First-principles data

r²SCAN gives Y2Fe2GaGe3 (yttrium iron gallium germanide) (Amm2, No. 38) a magnetization M of 0.66 μB/atom.

r²SCAN predicts that the Y-Ag-In compound YAgIn (Pnma, No. 62) (treated as non-magnetic) has a heat of formation of -0.50 eV/atom.

r2SCAN+rVV10 gives SiP2N4S (Cc, No. 9) a D_calc of 3.01 g/cm3, a formation energy with respect to competing phases of 166 meV/atom and a cohesive energy of 4.78 eV/atom.

PBEsol gives FePd3Ge4 (iron palladium germanide) (Pm, No. 6) a cell volume per atom of 15.0 Å³ per atom.